At the r²SCAN+U level, CoSO4F (P-1, #2) (300 K) shows a phonon thermal conductivity (κ_ph) of 3.5 W/m·K, a lattice contribution to thermal conductivity in the isotopically pure limit of 3.5 W/m·K, a lattice thermal conductivity κ_L for 100 nm grains of 2.9 W/m·K, a phononic thermal diffusivity of 1.5 mm²/s, a constant-volume heat capacity of 2.34 MJ/(m³ K) and a heat-capacity-weighted anharmonic linewidth-to-frequency ratio in percent of 3.0.
At the r²SCAN+rVV10 level, InGdBa2Se5 (Cmc2_1, #36) (600 K) shows a phonon thermal conductivity (κ_ph) of 0.92 W/m·K, a lattice contribution to thermal conductivity in the isotopically pure limit of 0.93 W/m·K, a lattice thermal conductivity κ_L for 100 nm grains of 0.79 W/m·K, a phononic thermal diffusivity of 0.67 mm²/s, a constant-volume heat capacity of 1.37 MJ/(m³ K) and a heat-capacity-weighted anharmonic linewidth-to-frequency ratio in percent of 3.2.
At the r²SCAN+U level, MnRb2O3 (Cmcm, #63) (300 K) shows a phonon thermal conductivity (κ_ph) of 2.1 W/m·K, a lattice contribution to thermal conductivity in the isotopically pure limit of 2.1 W/m·K, a lattice thermal conductivity κ_L for 100 nm grains of 1.9 W/m·K, a phononic thermal diffusivity of 1.0 mm²/s, a constant-volume heat capacity of 2.06 MJ/(m³ K) and a heat-capacity-weighted anharmonic linewidth-to-frequency ratio in percent of 4.7.
According to DFT-r2SCAN, SnCuDy3Se7 (P6_3, #173) (600 K) has a κ_ph ∥ a of 0.40 W/m·K, a lattice thermal conductivity along [010] of 0.40 W/m·K and a c-axis lattice thermal conductivity of 0.45 W/m·K.